Simulation summary

periclase (magnesia), Li-Sc pair (Li_Mg–Sc_Mg), charge 0, atom: O with 1 Sc at 2.06 Å, 4 Mg at 2.07 to 2.12 Å and 1 Li at 2.24 Å, 2.1 Å from the defect | HSE06 ΔSCF on r2SCAN geometries (remark: such values missed their lab check) | core-level O 1s binding-energy shift (relative to the perfect crystal): 0.01 eV
SiO2/Si(001) under 1.5% biaxial compressive strain, O atom (bonded to 1 Si at 1.53 Å; 0.0 Å from the defect's centre; 5.4 Å into the amorphous SiO2 from the interface) at an O dangling bond (backed by one Si) (charge -1; 5.4 Å into the amorphous SiO2 from the interface) in a stack | HSE06 ΔSCF (remark: atoms' shifts narrowly missed their lab check; one small model of the interface) | core-level O 1s binding-energy shift (relative to the same atom without the defect): -5.33 eV
(0001) face of AlN with three quarters of its outermost aluminum atoms bound to OH and the remainder to H2O, O atom (in C2H3O2; bonded to C; accepting 2 H bonds from O) of reacted acetic acid (split into C2H3O2 (on Al) and H (on O)), θ = 1.00 nm⁻² | HSE06 ΔSCF on r2SCAN+rVV10 geometries (remark: not checked against measurements; the slab has an unscreened polarization field; the surface is metastable, as it has a lower form; other products may be lower) | core-level O 1s binding-energy shift (relative to O bonded to C in gaseous AcOH): -1.20 eV
Ga2O3 in the amorphous phase, O atom (neighbours Ga at 1.90 Å (which has 5 O), Ga at 1.90 Å (5 O), Ga at 1.95 Å (6 O)), quenched sample no. 8, free of defects | LAK ΔSCF on r2SCAN geometries (remark: not checked against measurements; a learned potential made the glass) | core-level O 1s binding-energy shift (relative to its element's mean in the defect-free film): -0.56 eV
amorphous Ga-Zn oxide (Ga:Zn = 1:1), O atom (neighbours Ga at 1.81 Å (which has 4 O), Ga at 1.84 Å (4 O), Zn at 2.11 Å (4 O); 3.52 Å from the defect) at an O vacancy (charge +2; the missing O was bonded to 2 Ga and 1 Zn; nearest metals Zn at 2.5 Å, Ga at 2.9 Å, Ga at 2.9 Å, Zn at 2.9 Å and Ga at 3.1 Å) | LAK ΔSCF on r2SCAN geometries (remark: not checked against measurements; a learned potential made the glass; includes a lasting rearrangement of the glass; without the cell's charged background, about 0.2 eV higher per unit of positive charge) | core-level O 1s binding-energy shift (relative to its element's mean in the defect-free film): -0.42 eV
non-crystalline In–Ga–Zn oxide with [In]:[Ga]:[Zn] = 2:1:2, O atom (neighbours Ga at 1.85 Å (which has 4 O), Zn at 2.04 Å (4 O), In at 2.07 Å (5 O); 1.38 Å from the defect) at an O vacancy (charge +2; the missing O was bonded to 2 In and 1 Ga; nearest metals Ga at 2.0 Å, In at 2.4 Å, In at 2.4 Å, Zn at 3.1 Å and Ga at 3.3 Å) | LAK ΔSCF on r2SCAN geometries (remark: not checked against measurements; a learned potential made the glass; without the cell's charged background, about 0.2 eV higher per unit of positive charge) | core-level O 1s binding-energy shift (relative to its element's mean in the defect-free film): 0.96 eV
amorphous In-Zn oxide (In:Zn = 1:5), O atom (neighbours Zn at 1.98 Å (which has 4 O), In at 2.05 Å (4 O), In at 2.07 Å (5 O); 2.35 Å from the defect) at an O vacancy (charge +2; the missing O was bonded to 2 In and 2 Zn; nearest metals In at 2.4 Å, In at 2.5 Å, Zn at 2.6 Å, Zn at 2.6 Å and Zn at 3.4 Å) | r2SCAN ΔSCF (remark: not checked against measurements; a learned potential made the glass; without the cell's charged background, about 0.2 eV higher per unit of positive charge) | core-level O 1s binding-energy shift (relative to its element's mean in the defect-free film): 0.35 eV
TiN(001)/a-ZrO2/TiN(001) MIM structure with 5.2 added oxygen atoms per nm², added O atom (bonded to 6 Ti at 2.19 to 2.21 Å; 4.3 Å into the electrode from the electrode's outer plane) at O on N's site (4.3 Å into the electrode from the electrode's outer plane) in a stack | r2SCAN ΔSCF (remark: atoms' shifts narrowly missed their lab check; one small model of the interface; the shift's zero is unsure by a few tenths of an eV; includes this model's interface dipole) | core-level O 1s binding-energy shift (relative to the mean line 3 to 5.5 Å from the metal in the amorphous ZrO2 without the defect): 1.58 eV